Simulation summary

Formula  System  Method  Remark  Result
InGaZnO4 (amorphous, low density, 4.75 g/cm³)  O atom (bonded to 1 In and 3 Zn at 1.97 to 2.12 Å), defect-free, melt-quenched sample 2  HSE06 on r²SCAN geometries  such values missed their lab check; a learned potential made the glass  electric quadrupole coupling constant C_Q of the O-17 nucleus -2.44 MHz
amorphous SiO2 with 4.1 OH/nm²  reaction O-H* + MoO2Cl2 → O-MoO2Cl* + HCl at a full inhibitor layer of 1,3-dimethylimidazol-2-ylidene (bound by IMe + H* → C5H9N2*; 0.7 per nm²), 1.45 nm² surface unit cell, gas-phase pressure of 10 Pa  transition-state theory on optB88-vdW//r²SCAN+rVV10  not checked against measurements; includes a rearrangement of the surface; one patch of a glass that a learned potential made; the slab has a lower form; with estimated vibrations  log10(r_net / s⁻¹) per site at 250 °C, competing reactions neglected 2.0; log10(r_net / s⁻¹) per site at 400 °C, competing reactions neglected 1.8; log10(r_net / s⁻¹) per site at 550 °C, competing reactions neglected 1.4